Computed values

Q: What does r2SCAN+U give for CaSc<sub>2</sub>VO<sub>6</sub> (space group P1, #1)?
A: The second-order elastic constant C<sub>44</sub> is 73.9 GPa, the second-order elastic constant C<sub>55</sub> is 69.6 GPa, the second-order elastic constant C<sub>66</sub> is 76.0 GPa, the second-order elastic constant C<sub>14</sub> is 6.3 GPa, the second-order elastic constant C<sub>15</sub> is -14.0 GPa and the second-order elastic constant C<sub>16</sub> is 1.3 GPa.

Task: estimate the r²SCAN result for Y<sub>14</sub>ScZr (space group P4/mmm, #123).
Answer: net spin moment 0.0 μ_B/atom

Q: What does r2SCAN+rVV10 shifted to the HSE06 gap give for ScH2Cl (space group R-3m)?
A: The n(0) is 2.86, the ε<sub>∞</sub> is 8.16, the refractive index at 589 nm is 2.28, the optical anisotropy Δn in the long-wavelength limit is 0.848, the birefringence at 589 nm is 0.108 and the direct optical absorption onset E<sub>onset</sub> at 1 μm⁻¹ is 0.92 eV.

Task: estimate the HSE06 result for Na2Cd3Cl8 (space group C2/m).
Answer: theoretical lowest direct bandgap 5.07 eV and theoretical band gap including spin-orbit coupling 5.07 eV

Q: What does r²SCAN give for Sr2TmReO6 (space group Fm-3m)?
A: The site-projected moment m(Re), neglecting 4f moments is 0.92 μB and the site-projected moment m(O), neglecting 4f moments is 0.03 μB.

Q: What does r²SCAN give for Sc<sub>2</sub>Pt<sub>4</sub>GaSi (space group Amm2, #38)?
A: The second-order elastic constant C<sub>11</sub> is 364 GPa, the second-order elastic constant C<sub>12</sub> is 137 GPa, the second-order elastic constant C<sub>13</sub> is 106 GPa, the second-order elastic constant C<sub>22</sub> is 211 GPa, the second-order elastic constant C<sub>23</sub> is 160 GPa and the second-order elastic constant C<sub>33</sub> is 228 GPa.

Q: What does r2SCAN+rVV10 give for SrLaAgTe<sub>3</sub> (space group P2<sub>1</sub>/m, #11)?
A: The second-order elastic constant C<sub>11</sub> is 47.3 GPa, the second-order elastic constant C<sub>12</sub> is 25.3 GPa, the second-order elastic constant C<sub>13</sub> is 29.4 GPa, the second-order elastic constant C<sub>22</sub> is 77.0 GPa, the second-order elastic constant C<sub>23</sub> is 23.6 GPa and the second-order elastic constant C<sub>33</sub> is 56.8 GPa.

Task: estimate the r²SCAN result for Sr8Ga2Al (space group C2/m).
Answer: d<sub>NN</sub>(Sr–Ga) 3.22 Å and d<sub>NN</sub>(Sr–Al) 3.46 Å